r2SCAN run on orthorhombic BaTi2PdAs4 (#63) finished: formation energy = -0.84 eV/atom
r2SCAN+U run on orthorhombic CuSiO3 (#51) finished: density = 4.01 g/cm³
r2SCAN+rVV10 run on rhombohedral LuVBi2 (#166) finished: volume = 26.1 Å³/atom
r2SCAN+rVV10 run on Cr2Bi3 (Pm) finished: volume = 26.4 Å³/atom